When RhBaGe3 [I4mm, No. 107] is calculated with DFT-PBEsol, the mean density of states in a window of roughly ±0.2 eV centred on EF is 0.383 states/eV per atom, the Drude plasma energy ħω_p averaged over directions is 3.915 eV, the in-plane Drude plasma frequency is 3.723 eV, the Drude ħω_p (c-axis component) is 4.273 eV, the ⟨ρλ⟩ (orientational average) is 20.49 10⁻¹⁶ Ω m² and the basal-plane ρλ is 23.31 10⁻¹⁶ Ω m².